Computed values

Task: estimate the DFT (LDA) result for NiCu in No. 221 (remark: doubtful: it includes the strain energy of another functional's geometry).
Answer: energy relative to the P4/mmm structure 42.16 meV/atom

Q: What does PBEsol+U give for Sr2ZrTiO6 in No. 99 (remark: doubtful: it includes the strain energy of another functional's geometry)?
A: The energy relative to the P4/mmm structure is -3.78 meV/atom.

Task: estimate the DFT-PBE result for Ba2ZrTiO6 in No. 225.
Answer: energy relative to the P4/mmm structure -10.43 meV/atom